crystal & symmetry & functional & remark & result & experimental value \\
\hline
Ga3InN4 & P-43m, cubic & DFT (r2SCAN) & signs depend on the cell's orientation & piezoelectric coefficient d14 3.4 pC/N & - \\
BiCa2Ba2SbO & I4mm, tetragonal & r2SCAN+rVV10 and r2SCAN & signs depend on the cell's orientation & piezoelectric coefficient d15 0.6 pC/N; piezoelectric coefficient d31 -0.9 pC/N; piezoelectric coefficient d33 2.6 pC/N & - \\
InZn3CuS5 & P1, triclinic & DFT (r2SCAN) & signs depend on the cell's orientation & piezoelectric coefficient d21 0.1 pC/N; piezoelectric coefficient d22 0.1 pC/N; piezoelectric coefficient d23 -0.1 pC/N; piezoelectric coefficient d24 -0.1 pC/N; piezoelectric coefficient d25 0.0 pC/N; piezoelectric coefficient d26 -4.3 pC/N & - \\
tetragonal spinel LiZnNbO4 & P4322 & DFT (r2SCAN) & signs depend on the cell's orientation & piezoelectric coefficient d14 -1.6 pC/N & - \\
Ba5B3O9CN & C2221, orthorhombic & DFT (r2SCAN) & signs depend on the cell's orientation & piezoelectric coefficient d14 3.6 pC/N; piezoelectric coefficient d25 13.6 pC/N; piezoelectric coefficient d36 -5.5 pC/N & - \\
GaMg2BiO6 & R3, rhombohedral & DFT (r2SCAN) & signs depend on the cell's orientation & piezoelectric coefficient d11 -0.4 pC/N; piezoelectric coefficient d14 -0.1 pC/N; piezoelectric coefficient d15 -4.9 pC/N; piezoelectric coefficient d22 -1.4 pC/N; piezoelectric coefficient d31 0.4 pC/N; piezoelectric coefficient d33 -0.2 pC/N & - \\
chalcopyrite GaAgSe2 & I-42d, tetragonal & DFT (r2SCAN) & signs depend on the cell's orientation & piezoelectric coefficient d14 13.1 pC/N; piezoelectric coefficient d36 0.0 pC/N & piezoelectric coefficient d14 9 pC/N (single crystal), piezoelectric coefficient d36 3.7 pC/N (single crystal) \\
AlAgTeSe & Cc, monoclinic & r2SCAN+rVV10 and r2SCAN & signs depend on the cell's orientation & piezoelectric coefficient d31 -0.8 pC/N; piezoelectric coefficient d32 0.9 pC/N; piezoelectric coefficient d33 0.0 pC/N; piezoelectric coefficient d35 1.4 pC/N & - \\
Mg2MnSnO6 & R3 & r2SCAN+U and HSE06 & signs depend on the cell's orientation & piezoelectric coefficient d11 -1.3 pC/N; piezoelectric coefficient d14 -0.3 pC/N; piezoelectric coefficient d15 2.0 pC/N; piezoelectric coefficient d22 0.4 pC/N; piezoelectric coefficient d31 -1.3 pC/N; piezoelectric coefficient d33 2.2 pC/N & - \\
Al2MgTe3Se & P1, triclinic & r2SCAN+rVV10 and r2SCAN & signs depend on the cell's orientation & piezoelectric coefficient d31 1.2 pC/N; piezoelectric coefficient d32 -1.4 pC/N; piezoelectric coefficient d33 0.2 pC/N; piezoelectric coefficient d34 0.9 pC/N; piezoelectric coefficient d35 0.7 pC/N; piezoelectric coefficient d36 -6.5 pC/N & - \\
Ca2LaTaO6 & Pc & DFT (r2SCAN) & signs depend on the cell's orientation & piezoelectric coefficient d11 2.8 pC/N; piezoelectric coefficient d12 -3.9 pC/N; piezoelectric coefficient d13 -0.1 pC/N; piezoelectric coefficient d15 -2.3 pC/N; piezoelectric coefficient d24 -2.1 pC/N; piezoelectric coefficient d26 -1.2 pC/N & - \\
V2TaO6 & P1, triclinic & r2SCAN+U and HSE06 & signs depend on the cell's orientation & piezoelectric coefficient d11 -9.9 pC/N; piezoelectric coefficient d12 0.8 pC/N; piezoelectric coefficient d13 1.9 pC/N; piezoelectric coefficient d14 -1.6 pC/N; piezoelectric coefficient d15 -0.9 pC/N; piezoelectric coefficient d16 -2.0 pC/N & - \\